Calculated properties

* SrPd2Ag3 [Amm2, no. 38]: phonons alone in r2SCAN, at 300 K electron mean free path λ at 300 K (r2SCAN) 25.6 nm
* YNbB4 [P6/mmm, no. 191]: phonons alone in r2SCAN, at 300 K electron mean free path λ at 300 K (r2SCAN) 23.3 nm
* ScTi2N3 [P-3m1, no. 164]: phonons alone in r2SCAN, at 300 K electron mean free path λ at 300 K (r2SCAN) 4.8 nm
* BaRh2GeAs [I4mm, no. 107]: phonons alone in r2SCAN, at 300 K electron mean free path λ at 300 K (r2SCAN) 5.9 nm
* SrRuPF [P4/nmm]: phonons alone in r2SCAN, at 300 K electron mean free path λ at 300 K (r2SCAN) 16.4 nm
* NaBa(BH4)2 [R-3m, no. 166]: phonons alone in r2SCAN, at 300 K electron mean free path λ at 300 K (r2SCAN) 2.5 nm
* Ta2CAs [P6_3/mmc, no. 194]: phonons alone in r2SCAN, at 300 K electron mean free path λ at 300 K (r2SCAN) 7.9 nm
* YCo2Si2 [I4/mmm]: phonons alone in r2SCAN, at 300 K electron mean free path λ at 300 K (r2SCAN) 13.1 nm
* LiAl2B4 [Immm, no. 71]: phonons alone in r2SCAN, at 300 K electron mean free path λ at 300 K (r2SCAN) 39.2 nm
* Li7Pd2 [P-3m1, no. 164]: phonons alone in r2SCAN, at 300 K electron mean free path λ at 300 K (r2SCAN) 10.8 nm
* HfTiOs2 [Fm-3m, no. 225]: phonons alone in r2SCAN, at 300 K electron mean free path λ at 300 K (r2SCAN) 81.9 nm
* TiRe2 [I4/mmm]: phonons alone in r2SCAN, at 300 K electron mean free path λ at 300 K (r2SCAN) 11.0 nm
* LiCu2Si [Fm-3m, no. 225]: phonons alone in r2SCAN, at 300 K electron mean free path λ at 300 K (r2SCAN) 18.3 nm
* LiPdZnIn [F-43m, no. 216]: phonons alone in r2SCAN, at 300 K electron mean free path λ at 300 K (r2SCAN) 13.2 nm
* MgNb2B6 [P6/mmm, no. 191]: phonons alone in r2SCAN, at 300 K electron mean free path λ at 300 K (r2SCAN) 7.2 nm
* CaThAl4C4 [P-3m1]: phonons alone in r2SCAN, at 300 K electron mean free path λ at 300 K (r2SCAN) 8.0 nm
* CsCl-type RhBe: phonons alone in r2SCAN, at 300 K electron mean free path λ at 300 K (r2SCAN) 9.8 nm
* C49 hafnium disilicide: phonons alone in r2SCAN, at 300 K electron mean free path λ at 300 K (r2SCAN) 14.2 nm
* Ni3Zn5 [Cmmm, no. 65]: phonons alone in r2SCAN, at 300 K electron mean free path λ at 300 K (r2SCAN) 12.2 nm
* Ca3N [P-3m1]: phonons alone in r2SCAN, at 300 K electron mean free path λ at 300 K (r2SCAN) 37.8 nm
* YbCdPb [P6_3mc, no. 186]: phonons alone in r2SCAN, at 300 K electron mean free path λ at 300 K (r2SCAN) 14.8 nm
* SrMg3Si [P4/nmm, no. 129]: phonons alone in r2SCAN, at 300 K electron mean free path λ at 300 K (r2SCAN) 13.0 nm
* Th2Hg [I4/mcm, no. 140]: phonons alone in r2SCAN, at 300 K electron mean free path λ at 300 K (r2SCAN) 3.6 nm
* Ti3TcH4 [P4/mmm, no. 123]: phonons alone in r2SCAN, at 300 K electron mean free path λ at 300 K (r2SCAN) 16.2 nm
* TlCu4S3 [P4/mmm, no. 123]: phonons alone in r2SCAN, at 300 K electron mean free path λ at 300 K (r2SCAN) 3.1 nm
* La2OsN4 [I4/mmm, no. 139]: phonons alone in r2SCAN, at 300 K electron mean free path λ at 300 K (r2SCAN) 4.4 nm
* NaAgAl [Cmcm, no. 63]: phonons alone in r2SCAN, at 300 K electron mean free path λ at 300 K (r2SCAN) 15.1 nm
* Zr4PdCd [P4/mmm, no. 123]: phonons alone in r2SCAN, at 300 K electron mean free path λ at 300 K (r2SCAN) 3.4 nm
* half-Heusler NiZnSb: phonons alone in r2SCAN, at 300 K electron mean free path λ at 300 K (r2SCAN) 13.3 nm
* CaNi2Si2 [I4/mmm, no. 139]: phonons alone in r2SCAN, at 300 K electron mean free path λ at 300 K (r2SCAN) 7.9 nm
* Li2PtP [P3m1, no. 156]: phonons alone in r2SCAN, at 300 K electron mean free path λ at 300 K (r2SCAN) 6.4 nm
* RhIrP [F-43m, no. 216]: phonons alone in r2SCAN, at 300 K electron mean free path λ at 300 K (r2SCAN) 25.7 nm